First-principles data

crystal & symmetry & theory & remark & result & observed \\
\hline
monoclinic palladium diarsenide & C2/c & r²SCAN & - & lattice parameter a 7.157 angstrom; cell parameter along the b axis 6.208 angstrom; c-axis lattice parameter 6.224 angstrom; mass per unit volume 7.121 g/cm3; average nearest-neighbor distance 2.442 angstrom; β (conventional cell) 120.2 deg & PdAs2 (Pa-3): density 7.9 g/cm³ \\
GaAl3AsP3 & P3m1 & MACE-MPA-0 (machine-learned potential) & without LO-TO splitting & highest-frequency Γ mode without LO–TO splitting 419 cm⁻¹ & - \\
Cd2AgGaTe4 & I-42m & PBEsol & - & CBM effective mass 0.05 m_e & - \\
monoclinic Mg₂NaKGe₄O₁₀F₂ & C2/m & r²SCAN & - & mean Ge-site bond distance (CN = 4) 1.754 angstrom & - \\